Simulation summary

| Crystal | Space group | System | Method | Result |
|---|---|---|---|---|
| BiGeO5Sb | No. 8 | ε = +2.4% along [001], all other strain components zero | PBEsol | lowest optical phonon at the zone centre (negative if imaginary) 33.50 cm⁻¹; mean electronic relative permittivity 5.261; long-wavelength refractive index (mean over directions) 2.294 |
| Cu3NaO2 | No. 164 | - | MACE-MPA-0 (machine-learned potential) | lowest optical phonon at the zone centre (negative if imaginary) -81.30 cm⁻¹ |